DFT results

Formula, Symmetry, System, Functional, Remark, Result
InPS4(100) slab, "I-4, tetragonal", -, r2SCAN+rVV10, -, surface energy 0.5 J/m2
Cd4Te3Se, P-43m, -, r2SCAN with spin-orbit coupling, -, split-off energy of the valence edge in r2SCAN 0.736 eV; spin splitting at the valence edge in r2SCAN 0.000 meV; spin splitting at the conduction edge in r2SCAN 0.000 meV; linear coefficient of the conduction edge's spin splitting in r2SCAN 0.00 eV Å; share of Rashba's pattern in the conduction edge's spins in r2SCAN 0.00 %
HfZr5C4(100) slab, "C2/m, monoclinic", -, r2SCAN meta-GGA, -, surface energy 1.5 J/m2
AgMg2InSe4, Cm, (11-1) surface, r2SCAN+rVV10, -, surface energy 0.5 J/m2
Si16TeS31, C2, -, B3LYP, -, calculated band gap 3.9 eV
Mg15HgGe8Si8N32, "P1, triclinic", -, r2SCANh, -, volume 11 Å³/atom
ZrVSi, "P4/nmm, tetragonal", -, DFT (PBEsol), -, density 5.92 g/cm³; energy above competing phases -46 meV/atom; states at Fermi level 0.49 per eV per atom
CuGeSiP3, "Cm, monoclinic", -, r2SCAN+rVV10, -, formation energy -0.2 eV/atom
YMgZn17, R3m, -, r2SCAN+rVV10, -, volume 15 Å³/atom
Eu4Bi2O, "I4/mmm, tetragonal", -, r2SCAN meta-GGA, the magnetic order is undecided, net magnetic moment 4.0 μB/atom
ZnNi7B16O32, "C2, monoclinic", -, r2SCAN+U, -, shear modulus 119 GPa; Young's modulus 300 GPa
Co5Si2B(001) slab, "I4/mcm, tetragonal", -, the study of adsorption in HSE06 (starting from r2SCAN's structures), -, adsorption energy of H by HSE06 -0.35 eV; adsorption energy of CO by HSE06 -1.41 eV; adsorption energy of H less that of CO by HSE06 1.06 eV
Cu7CdIn8Te16, I-4, (100) surface, r2SCAN meta-GGA, -, surface energy 0.3 J/m2
La2Zn3Ga5(120) slab, "Ibam, orthorhombic", -, r2SCAN meta-GGA, -, surface energy 1.0 J/m2
LaZnSbO, "P4/nmm, tetragonal", -, "the study of doping limits (r2SCAN, against HSE06's band edges)", -, p-type doping limit above the valence-band top -0.97 eV; n-type doping limit below the conduction-band bottom 0.03 eV
TmCoGe2(111) slab, "Cmcm, orthorhombic", no spin, r2SCAN meta-GGA, -, work function 4.0 eV